With PBEsol on r²SCAN+rVV10 geometries, we obtain for a t-ZrO$_2$ (101) slab in vacuum (P42/nmc, 6 cation layers) (indexed on a 3.6 × 3.6 × 5.2 Å cell, with 2 H2O taken up on each face, doped with 1 Ti for Zr per 45 Å² cell, dopants in the second cation layer) (remark: the same calculation in r2SCAN+rVV10 missed its lab check) a segregation energy from the film's middle (negative if favorable) of -0.351 eV per Ti.